Computed values

Task: estimate the r2SCAN result for the (100) surface of Ir2CuO6 [P42/mnm] (8.9 Å film).
Answer: work function 6.8 eV

Task: estimate the PBEsol result for a neutral Ni vacancy in LaNiGa [P63/mmc] (24-atom cell).
Answer: D(E) averaged from about 0.4 eV below to about 0.4 eV above E_F 0.976 states/eV per atom

Task: estimate the r2SCAN+SOC result for CaNbIr2Zn [F222].
Answer: calculated bandgap 0.0 eV

Q: What does HSE06 give for the point defect Zr_{Gd} in hexagonal Gd2O3 [P-3m1] (substitution level 1/12) (remark: doubtful)?
A: The total spin magnetic moment of the cell is 77 μB and the maximum site-projected spin moment is 6.854 μB.

Q: What does PBEsol give for V4AuSiC2 [P-6m2]?
A: The D(E) averaged from about 0.4 eV below to about 0.4 eV above E_F is 0.684 states/eV per atom.

Task: estimate the HSE06 result for a film, in (001) orientation, of AgNiO2 (~7 Å thick, indexed on the ordered crystal's axes, outermost Ag replaced by Na) (remark: doubtful: the run may have ended in a false, metastable or unconverged electronic or spin state).
Answer: total magnetic moment per atom 0.1 μ_B/atom

Task: estimate the SCAN result for the RbAuC2(110) surface [P4/mmm] (9.5 Å thin film).
Answer: ionization energy 4.9 eV

Task: estimate the PBEsol result for the Sc6AgTe2(10-10) surface [P-62m] (13.5 Å thin film).
Answer: surface energy σ 1.1 J m⁻²

Task: estimate the r2SCAN result for the point defect Al_{Cu}^{0} (next to 8 Al and 3 Cu) in Ni2Cu4Al9 [P-3m1] (45-atom supercell, referenced to the pure elements).
Answer: defect formation energy 2.1 eV

Task: estimate the PET-MAD-S 1.6 (machine-learned potential) result for LiPoO2Br [P21/m].
Answer: atomic volume 19 Å³ per atom

Q: What does r2SCAN give for the Ge3SiC(010) surface [Cm] (7.3 Å thin film)?
A: The surface energy σ is 1.1 J m⁻².

Task: estimate the HSE06+D3 result for a two-dimensional structure of In3Ga3SeTe5 [Cm] (2-layer) (remark: doubtful).
Answer: electron affinity (EA) 3.5 eV